## AgBiO2 (P63/mmc)
r2SCAN meta-GGA results
field gradient Vzz (O): 3.88 ×10²¹ V/m²
field gradient's asymmetry (O): 0.00
quadrupole coupling size (O): 2.40 MHz
highest NQR line (O): 0.721 MHz

## RbAgAc2F8 (Pmmm)
r2SCAN meta-GGA results
field gradient Vzz (Ac): 13.5 ×10²¹ V/m²
field gradient's asymmetry (Ac): 0.12